Calculated properties

Sr2Mn2SnO8(1 1 0) (C2/m), slab thickness = 5.2 Å by HISS → electron affinity 3.0 eV
KSrBr3(1 0 0) (Cmcm), slab thickness = 8.8 Å by vdW-DF-C09 → electron affinity 2.3 eV